First-principles data

crystal	system	method	remark	log10 of the unblocked reaction probability per gas-surface encounter at 300 °C (no blocking by the layer)
reaction Ru(cymene)(tmm)* → Ru(tmm)* + cymene* on Ru(0001) precovered with 7.5 NH per nm²	1.59 nm² cell, cymene: p-cymene, tmm: trimethylenemethane	harmonic transition-state theory on RPBE//rev-vdW-DF2	the layer has a lower arrangement that the search missed; the path may rise further; only an estimate, as no saddle converged; may be too fast, as any rise to the separated fragments isn't counted	-15.8
dissociation of adsorbed HCOOH into adsorbed CHOH and O on (CH3)3CN-precovered Mo(110) (1.7 (CH3)3CN per nm²)	lateral cell area: 1.75 nm²	harmonic transition-state theory on r2SCAN+rVV10//rev-vdW-DF2	the same calculation in rev-vdW-DF2 missed its lab check on clean surfaces' barriers; any barrier to entering the layer is left out	0.0